* ZrMn2Ga5 (I4/mmm): DFT (r2SCAN) Mn quadrupolar coupling magnitude 31.8 MHz, maximum manganese nuclear quadrupole resonance (NQR) frequency 9.54 MHz
* CaRuIn4 (Cmcm, #63): DFT (r2SCAN) Ru quadrupolar coupling magnitude 45.0 MHz, maximum ruthenium nuclear quadrupole resonance (NQR) frequency 13.2 MHz
* CaMoSiO5 (C2/c): r2SCAN+U Mo quadrupolar coupling magnitude 6.76 MHz, maximum molybdenum nuclear quadrupole resonance (NQR) frequency 1.92 MHz, zz component of the Si electric-field-gradient tensor in its principal axis system 0.93 ×10²¹ V/m², asymmetry parameter of the electric field gradient at Si 0.25
* MnNi2Pd (P4/mmm, #123): DFT (r2SCAN) Ni quadrupolar coupling magnitude 4.28 MHz, maximum nickel nuclear quadrupole resonance (NQR) frequency 2.37 MHz, zz component of the Pd electric-field-gradient tensor in its principal axis system -0.71 ×10²¹ V/m², asymmetry parameter of the electric field gradient at Pd 0.00, Pd quadrupolar coupling magnitude 11.3 MHz, maximum palladium nuclear quadrupole resonance (NQR) frequency 3.38 MHz
* TiNbO4 (Cmmm, #65): r2SCAN+U Nb quadrupolar coupling magnitude 12.5 MHz, maximum niobium nuclear quadrupole resonance (NQR) frequency 2.00 MHz
* GdNiB5O10 (P2_1/c, #14): r2SCAN+U Ni quadrupolar coupling magnitude 16.5 MHz, maximum nickel nuclear quadrupole resonance (NQR) frequency 8.65 MHz
* La2Ir5Ge4 (Fmmm, #69): DFT (r2SCAN) Ge quadrupolar coupling magnitude 44.0 MHz, maximum germanium nuclear quadrupole resonance (NQR) frequency 6.89 MHz
* La2MnIr3Sb4 (P-4m2): DFT (r2SCAN) Mn quadrupolar coupling magnitude 5.23 MHz, maximum manganese nuclear quadrupole resonance (NQR) frequency 1.57 MHz
* Hf6Ga2Al (P-62m, #189): DFT (r2SCAN) Al quadrupolar coupling magnitude 1.24 MHz, maximum aluminum nuclear quadrupole resonance (NQR) frequency 0.373 MHz
* Au2CuAl (C2/m): DFT (r2SCAN) Al quadrupolar coupling magnitude 1.79 MHz, maximum aluminum nuclear quadrupole resonance (NQR) frequency 0.514 MHz
* CaPdPt2B (P4/mmm, #123): DFT (r2SCAN) Pd quadrupolar coupling magnitude 116 MHz, maximum palladium nuclear quadrupole resonance (NQR) frequency 34.8 MHz, zz component of the B electric-field-gradient tensor in its principal axis system 0.80 ×10²¹ V/m², asymmetry parameter of the electric field gradient at B 0.00, B quadrupolar coupling magnitude 0.783 MHz, maximum boron nuclear quadrupole resonance (NQR) frequency 0.392 MHz
* Ca2LaCo4Ga2 (C2/m): DFT (r2SCAN) La quadrupolar coupling magnitude 77.5 MHz, maximum lanthanum nuclear quadrupole resonance (NQR) frequency 16.6 MHz, zz component of the Ga electric-field-gradient tensor in its principal axis system 9.09 ×10²¹ V/m², asymmetry parameter of the electric field gradient at Ga 0.49, Ga quadrupolar coupling magnitude 37.6 MHz, maximum gallium nuclear quadrupole resonance (NQR) frequency 19.5 MHz
* Nb3SBr6Cl (P3m1, #156): r2SCAN+rVV10 S quadrupolar coupling magnitude 3.52 MHz, maximum sulfur nuclear quadrupole resonance (NQR) frequency 1.76 MHz, zz component of the Cl electric-field-gradient tensor in its principal axis system -5.72 ×10²¹ V/m², asymmetry parameter of the electric field gradient at Cl 0.00, Cl quadrupolar coupling magnitude 11.3 MHz, maximum chlorine nuclear quadrupole resonance (NQR) frequency 5.65 MHz
* Cs2Sr(TeO3)2 (R-3m, #166): DFT (r2SCAN) Sr quadrupolar coupling magnitude 25.8 MHz, maximum strontium nuclear quadrupole resonance (NQR) frequency 4.30 MHz, zz component of the Te electric-field-gradient tensor in its principal axis system -37.5 ×10²¹ V/m², asymmetry parameter of the electric field gradient at Te 0.00, zz component of the O electric-field-gradient tensor in its principal axis system 10.4 ×10²¹ V/m², asymmetry parameter of the electric field gradient at O 0.16
* TlGeON (Pca2_1, #29): r2SCAN+rVV10 N quadrupolar coupling magnitude 2.75 MHz, maximum nitrogen nuclear quadrupole resonance (NQR) frequency 2.10 MHz
* MgRuF6 (R-3, #148): DFT (r2SCAN) Ru quadrupolar coupling magnitude 279 MHz, maximum ruthenium nuclear quadrupole resonance (NQR) frequency 83.6 MHz, zz component of the F electric-field-gradient tensor in its principal axis system 14.9 ×10²¹ V/m², asymmetry parameter of the electric field gradient at F 0.22
* BaPdZn2 (Cmcm, #63): DFT (r2SCAN) Pd quadrupolar coupling magnitude 158 MHz, maximum palladium nuclear quadrupole resonance (NQR) frequency 45.0 MHz, zz component of the Zn electric-field-gradient tensor in its principal axis system 5.81 ×10²¹ V/m², asymmetry parameter of the electric field gradient at Zn 0.21, Zn quadrupolar coupling magnitude 17.2 MHz, maximum zinc nuclear quadrupole resonance (NQR) frequency 5.10 MHz
* CaYbNi4Ge2 (P-6m2, #187): DFT (r2SCAN) Ge quadrupolar coupling magnitude 62.0 MHz, maximum germanium nuclear quadrupole resonance (NQR) frequency 10.3 MHz
* Li2Cu2PaTe4 (C2/m): r2SCAN+rVV10 Cu quadrupolar coupling magnitude 6.57 MHz, maximum copper nuclear quadrupole resonance (NQR) frequency 3.70 MHz
* Sr2InRhO6 (P2_1/c, #14): DFT (r2SCAN) In quadrupolar coupling magnitude 105 MHz, maximum indium nuclear quadrupole resonance (NQR) frequency 17.4 MHz, zz component of the Rh electric-field-gradient tensor in its principal axis system 15.2 ×10²¹ V/m², asymmetry parameter of the electric field gradient at Rh 0.22
* Cs2TiBr2F4 (I4/mmm, #139): r2SCAN+rVV10 Ti quadrupolar coupling magnitude 61.1 MHz, maximum titanium nuclear quadrupole resonance (NQR) frequency 13.1 MHz, zz component of the Br electric-field-gradient tensor in its principal axis system 18.1 ×10²¹ V/m², asymmetry parameter of the electric field gradient at Br 0.00, Br quadrupolar coupling magnitude 135 MHz, maximum bromine nuclear quadrupole resonance (NQR) frequency 67.4 MHz
* SrCu2GeSe4 (Ama2, #40): DFT (r2SCAN) Cu quadrupolar coupling magnitude 10.4 MHz, maximum copper nuclear quadrupole resonance (NQR) frequency 5.66 MHz, zz component of the Ge electric-field-gradient tensor in its principal axis system -1.80 ×10²¹ V/m², asymmetry parameter of the electric field gradient at Ge 0.16, Ge quadrupolar coupling magnitude 8.53 MHz, maximum germanium nuclear quadrupole resonance (NQR) frequency 1.42 MHz
* NaRe2O2F6 (C2/m, #12): DFT (r2SCAN) Re quadrupolar coupling magnitude 2625 MHz, maximum rhenium nuclear quadrupole resonance (NQR) frequency 785 MHz
* BaMg2IrIn (P4/mmm, #123): DFT (r2SCAN) Mg quadrupolar coupling magnitude 22.1 MHz, maximum magnesium nuclear quadrupole resonance (NQR) frequency 6.57 MHz, zz component of the In electric-field-gradient tensor in its principal axis system -35.1 ×10²¹ V/m², asymmetry parameter of the electric field gradient at In 0.00, In quadrupolar coupling magnitude 654 MHz, maximum indium nuclear quadrupole resonance (NQR) frequency 109 MHz
* BaAlPbH (P3m1, #156): r2SCAN+rVV10 H quadrupolar coupling magnitude 0.038 MHz, maximum hydrogen nuclear quadrupole resonance (NQR) frequency 0.028 MHz
* In(NH3)F3 (Aem2, #39): r2SCAN+rVV10 N quadrupolar coupling magnitude 1.89 MHz, maximum nitrogen nuclear quadrupole resonance (NQR) frequency 1.49 MHz
* In2GaSn (P4/mmm, #123): DFT (r2SCAN) Ga quadrupolar coupling magnitude 16.6 MHz, maximum gallium nuclear quadrupole resonance (NQR) frequency 8.30 MHz, zz component of the Sn electric-field-gradient tensor in its principal axis system 4.66 ×10²¹ V/m², asymmetry parameter of the electric field gradient at Sn 0.00
* Sr2Cu2AsP (P-6m2): DFT (r2SCAN) As quadrupolar coupling magnitude 16.8 MHz, maximum arsenic nuclear quadrupole resonance (NQR) frequency 8.41 MHz, zz component of the P electric-field-gradient tensor in its principal axis system -2.40 ×10²¹ V/m², asymmetry parameter of the electric field gradient at P 0.00
* Y2ScZr (Amm2, #38): DFT (r2SCAN) Zr quadrupolar coupling magnitude 19.9 MHz, maximum zirconium nuclear quadrupole resonance (NQR) frequency 5.66 MHz
* Na2RuCl6 (P21/c): DFT (r2SCAN) Ru quadrupolar coupling magnitude 226 MHz, maximum ruthenium nuclear quadrupole resonance (NQR) frequency 67.4 MHz
* Na3AlCr2S6 (C2/m, #12): DFT (r2SCAN) Cr quadrupolar coupling magnitude 2.50 MHz, maximum chromium nuclear quadrupole resonance (NQR) frequency 1.25 MHz
* Ag2ZnScF7 (Imm2, #44): DFT (r2SCAN) Sc quadrupolar coupling magnitude 13.6 MHz, maximum scandium nuclear quadrupole resonance (NQR) frequency 2.85 MHz